Simulation summary

EAM (force field) gives Pt3PdCo4 [P4mm] a modulus of rigidity (Hill average) of 64.46 GPa, a Hill-averaged Young's modulus of 176.4 GPa, an elastic stiffness constant C11 of 333.7 GPa, an elastic stiffness constant C12 of 158.7 GPa, an elastic stiffness constant C13 of 199.7 GPa and an elastic stiffness constant C33 of 237.7 GPa. PET-MAD-S 1.6 (machine-learned potential) predicts that Hg2STe2Zn [I-4m2] has a modulus of rigidity (Hill average) of 18.60 GPa, a Hill-averaged Young's modulus of 49.29 GPa, an elastic stiffness constant C11 of 77.38 GPa, an elastic stiffness constant C12 of 22.90 GPa, an elastic stiffness constant C13 of 40.02 GPa and an elastic stiffness constant C33 of 61.75 GPa. PET-OMat-S (machine-learned potential) gives the Ru-Ni-Pt-Pd compound RuNi2Pt2Pd [P4/mmm] a modulus of rigidity (Hill average) of 92.06 GPa, a Hill-averaged Young's modulus of 241.3 GPa, an elastic stiffness constant C11 of 349.7 GPa, an elastic stiffness constant C12 of 139.3 GPa, an elastic stiffness constant C13 of 171.5 GPa and an elastic stiffness constant C33 of 257.9 GPa. PET-OMat-S (machine-learned potential) gives the Zr-Re-Pd compound ZrRe2Pd9 [P4/mmm] a modulus of rigidity (Hill average) of 74.13 GPa, a Hill-averaged Young's modulus of 195.9 GPa, an elastic stiffness constant C11 of 252.7 GPa, an elastic stiffness constant C12 of 148.3 GPa, an elastic stiffness constant C13 of 150.1 GPa and an elastic stiffness constant C33 of 244.7 GPa.